Within PBEsol+DMFT, Al4CuMn3 (Pmmm, #47) ((001) in-plane biaxial strain of +2.4%) is found to have a largest long-lived d-shell local moment in the paramagnetic state of 2.139 Bohr magnetons and a largest instantaneous d-shell magnetic moment of 2.667 Bohr magnetons.
Within DFT (r2SCAN), Ca2Ni6SnC (R-3m) (+2.4% biaxial strain in the (0001) plane, other dimensions held) is found to have an avg. NN distance rNN of 2.179 Å, a min. C–1NN distance of 1.910 Å and a distance from C to its farthest first-shell neighbor of 1.910 Å.